First-principles data

According to r2SCAN, BaLa5Zn4 [P4/mmm, no. 123] has a mean net atomic charge of Ba from Bader analysis of 0.44 e, a mean net atomic charge of La from Bader analysis of 0.88 e and a mean net atomic charge of Zn from Bader analysis of -1.21 e.
At the r2SCAN level, Ru5Sc4Sn [P4/mmm, no. 123] shows an ε2^inter(0.5 eV) of 59, an ε2^inter(0.75 eV) of 27, an ε2^inter(1 eV) of 10, an ε2^inter(1.25 eV) of 7.7, an ε2^inter(1.5 eV) of 7.1 and an ε2^inter(2 eV) of 9.5.
According to r2SCAN+rVV10, As4SiSr3 [Pnma, no. 62] has an E_form of -1.03 eV per atom.
According to r2SCAN, AuGdO3 [Pbcm, no. 57] has a maximum spin moment within an atomic sphere of 6.87 μ_B and an altermagnetic stabilisation energy, min E_other − min EAM of -1.1 meV per magnetic atom.